First-principles data

Within r²SCAN, In15Sn4Bi (space group P4/mmm) is found to have a PDOS(EF) of indium 5s orbitals per eV per atom of In of 0.16, a PDOS(EF) of indium 5p orbitals per eV per atom of In of 0.26, a PDOS(EF) of tin 5s orbitals per eV per atom of Sn of 0.083, a PDOS(EF) of tin 5p orbitals per eV per atom of Sn of 0.52, a PDOS(EF) of bismuth 6s orbitals per eV per atom of Bi of 0.048 and a PDOS(EF) of bismuth 6p orbitals per eV per atom of Bi of 0.52.
MgAu5Sb (space group P4/mmm) was studied in r²SCAN, where its mean Bader effective charge QB of Mg equals 1.66 e, its mean Bader effective charge QB of Au equals -0.45 e and its mean Bader effective charge QB of Sb equals 0.58 e.